GGA-PBEsol predicts that the band of the skeletal bend at CH bonded to two C and two Mo (one mode per cell) at the reacting site after the step Pt(MeCp)Me3 → Pt(MeCp)Me2* + Me* on clean Mo(110) surface (1.1 nm² cell) (remark: not checked against measurements; other bonds also changed, which the equation doesn't show; the product may have lower forms) has an absolute IR intensity A per cell (E-field perpendicular to the surface) of 0.0 km/mol.
r²SCAN gives interstitial C at the coincidence interface of C54 TiSi2(001) with N-terminated wurtzite AlN(000-1) (one solute atom per 0.79 nm², matched at 4:9 surface cells, rotated by 0.1°, AlN strained by 2.5% and 1.9%, with a the shortest axis and c the longest) (remark: not checked against measurements; an idealized interface, with no sites tried inside the AlN; the fracture surfaces are metastable; the conductor would break within itself first; includes a transfer of charge that parted faces wouldn't have) a free-surface segregation energy (interstitial, bulk TiSi2 reference, solute on the AlN fracture face, negative = binding) of -2.95 eV.
rev-vdW-DF2 with HSE06 band edges gives substitutional selenium on the nitrogen site (Se_N) in Al7BN8 (Cm) (an ordered alloy, on the 2a site with 1 B + 3 Al neighbours at a mean 1.83 Å, with the pure elements as reservoirs) (remark: a lower state may be missing; not converged with the cell's size; not checked against measurements) an energy of defect formation with the Fermi level at the gap centre of 3.74 eV and a ground-state defect charge for EF − EV = Eg/2 of 1 e.
r2SCAN+rVV10 gives MoO2Cl2 adsorbed on the bare a-HfO2 surface (a = amorphous) (coverage 0.84 per nm², intact) (remark: one small patch, and a learned potential made the glass) a Bader charge on the adsorbate (net, positive for electron loss) of -0.23 e and a vacuum level shift ΔE_vac due to adsorption of 0.49 eV.
r2SCAN ΔSCF gives the carbon–aluminum complex (C_N–Al_Si) in sinoite (Si2N2O) (charge 0, atom: Al with 1 O at 1.69 Å, 2 N at 1.81 to 1.83 Å and 1 C at 1.96 Å, part of the defect) (remark: such values missed their lab check, which had only other elements) an initial-state component of the Al 2p XPS chemical shift, referenced to aluminum substituting for silicon in the -1 charge state of 0.74 eV.
rev-vdW-DF2 predicts that the band of the symmetric Rh-C stretch of CH2 bonded to C and two Rh (mixed with the skeletal bend at CH2 bonded to C and two Rh; skeletal bend at Rh bonded to C and 9 Rh; one mode per cell) at the reacting site before the step Et* + H* → C2H6 (earlier: C2H6 dissociates at a bond to H) on clean Rh(111) surface (1.0 nm² cell) (remark: not checked against measurements) has an absolute IR intensity A per cell (E-field perpendicular to the surface) of 0.1 km/mol.
ωB97M-V//ωB97X-D3(BJ) gives gaseous Co(CO)2(NO)(NCMe) (name: (acetonitrile)dicarbonyl(nitrosyl)cobalt) (remark: not checked against measurements; spin-contaminated; the ion may have a lower form) an adiabatic electron affinity (anion is a weakly bound complex of fragments) of 1.13 eV.
LC-ωPBE-D3(BJ)/SMD//B3LYP-D4 with no outer waters gives the aqueous conversion of [Hg(C2O4)2(H2O)2]²⁻ (distorted square pyramidal, singlet, ligand bound by 3 carboxyl O) to [Hg(C2O4)2(H2O)]²⁻ (square pyramidal, singlet, ligand bound by 4 carboxyl O) (balanced by liquid water; ligand, in any protonation state: oxalate) (remark: not checked against measurements) a standard Gibbs free energy change at 25 °C of -21.1 kJ mol⁻¹.
r2SCAN+rVV10 predicts that the ligand transfer F* + Si(CH3)4 → CH3* + SiF(CH3)3, which hands CH3 to a top Sn atom (originally bonded to 5 O and 1 F) on rutile SnO2(110) fluorinated to a coverage of 9.3 F atoms/nm² (1.29 nm² cell) (remark: sensitive to the slab's thickness) has a q_Bader(F, reacting atom) at the TS of -0.78 e, a q_Bader(Si, reacting atom) at the TS of 2.84 e and a q_Bader(C, reacting atom) at the TS of -0.45 e.
r²SCAN predicts that an O atom (bonded to 2 Ga and 1 Zn at 1.82 to 1.98 Å) in amorphous Ga-Zn mixed oxide with a molar Ga-to-Zn ratio of 2:1 (defect-free, quenched sample 4) (remark: such values missed their lab check; a learned potential made the glass) has an oxygen-17 quadrupolar coupling C_Q of 6.17 MHz and an electric field gradient asymmetry parameter of 0.73.
r2SCAN+rVV10//rev-vdW-DF2 predicts that Al(N(CH3)2)2Cp adsorbed on Al/Cu-terminated θ-CuAl2(101) (remark: the same calculation in rev-vdW-DF2 missed its lab check on binding energies; the surface itself rearranges) has a harmonic Gibbs free energy of adsorption at 10 Pa and 200 °C of -1.00 eV, a harmonic Gibbs free energy of adsorption at 10 Pa and 300 °C of -0.67 eV and a harmonic Gibbs free energy of adsorption at 10 Pa and 400 °C of -0.34 eV.
r²SCAN predicts that an extra Sn atom in amorphous SiO2 with one OH group per six Si (charge 0, mean over cells) (remark: not checked against measurements; the glass is a bond-switching model; a lower path may be missing) has an activation barrier for moving 10 Å from the ground-state site of 2.60 eV.